DFT results

We ran HSE06-D3(BJ) on r2SCAN+rVV10 geometries on one molecule of HCl on a freestanding graphene monolayer missing two fused six-membered rings (10 atoms), with one hydrogen atom on each of the 8 pore-edge atoms (remark: r2SCAN+rVV10 missed its lab check on the few such cases measured; partly strain, at r2SCAN+rVV10's lattice constant) and found that its ETS − E_sheet − E_gas for permeation is 0.30 eV and its permeation barrier from the physisorbed state is 0.53 eV.
When one CO2 molecule on free-standing monolayer h-BN with a triangular nine-atom hole (six B and three N) whose 9 rim atoms each carry one H is calculated with rev-vdW-DF2 on r2SCAN+rVV10 geometries (remark: r2SCAN+rVV10 missed its lab check on the few such cases measured; partly strain, at r2SCAN+rVV10's lattice constant; only a gas that has settled in a well meets a barrier), the ETS − E_sheet − E_gas for permeation is -0.053 eV.